DFT results

compound; symmetry; system; functional; remark; result
orthorhombic intermetallic Sc6InGa5; Immm, #71; neutral Sc-on-Ga antisite defect (Sc_{Ga}) (site 2 of 3), 24-atom host supercell; WC; -; electronic DOS in a window of about ±0.4 eV centered on the Fermi energy 0.781 states/eV per atom
Heusler FeCo2Ge; -; Ti atom occupying a Ge lattice site (Ti_{Ge}), 1 of 8 replaced; DFT-PBEsol; doubtful; "electronic DOS in a window of about ±0.4 eV centered on the Fermi energy 0.985 states/eV per atom; spin polarization around the Fermi energy -63.31 %"
rhombohedral Fe; R-3m, #166; -; DFT (LDA); -; "electronic DOS in a window of about ±0.2 eV centered on the Fermi energy 1.296 states/eV per atom; average band velocity magnitude at EF 3.115 10⁵ m/s"
rhombohedral intermetallic PtNi6(11-20) surface; R-3m, #166; 3.8 Å thin film; DFT-r2SCAN; doubtful: it includes the strain energy of another functional's geometry; specific surface energy 2.24 J/m^2
CaSn4Se6 (calcium tin selenide); -; slab cut parallel to the (100) plane, about 9 Å thick, orientation given in the ordered crystal's axes, with tellurium in place of the outermost selenium; DFT-PBEsol; -; "mean nearest-neighbor separation 2.768 angstrom; z_max − z_min of the atomic positions 7.474 angstrom; distance from a substituent to the closest unsubstituted atom of the slab 3.036 angstrom"
orthorhombic Si4GeSn3; Amm2, #38; neutral Si vacancy (V_{Si}) (site 1 of 3), 32-atom cell, μi = μi(pure element); DFT-PBEsol; -; formation energy 1.27 eV
trigonal ZrTi2Pt3Si3 (zirconium titanium platinum silicide); P3m1, #156; As atom occupying a Si lattice site (As_{Si}) (site 1 of 3), 1 of 12 replaced; BEEF-vdW; -; ΔE_sub 0.93 eV
monoclinic LaPdGa2Si (lanthanum palladium gallium silicide); C2, #5; In atom occupying a Si lattice site (In_{Si}), 1 of 5 replaced; DFT-PBEsol; -; ΔE_sub 0.62 eV
orthorhombic intermetallic Y2RhPt5; Pbam, #55; neutral H interstitial defect (H_{i}), 32-atom cell, μi = μi(pure element); r2SCAN+SOC; doubtful: it includes the strain energy of another functional's geometry; formation energy -0.17 eV
monoclinic intermetallic Fe4RuCo4Ni; Pm, #6; -; DFT-PBEsol; -; "density 9.199 g/cc; mean nearest-neighbor separation 2.415 angstrom; lattice constant a 6.229 angstrom; b 2.688 angstrom; lattice parameter c 6.711 angstrom; lattice angle β of the conventional cell 96.14 deg"
rhombohedral AlSnS2 (aluminum tin sulfide); R-3m, #166; -; DFT-HSE06; -; "electronic DOS in a window of about ±0.2 eV centered on the Fermi energy 0.151 states/eV per atom; average band velocity magnitude at EF 9.970 10⁵ m/s"
trigonal TaNbN2 (tantalum niobium nitride); P-3m1, #164; neutral N vacancy (V_{N}), 36-atom cell, μi = μi(pure element); optB88-vdW; doubtful: it includes the strain energy of another functional's geometry; formation energy 4.13 eV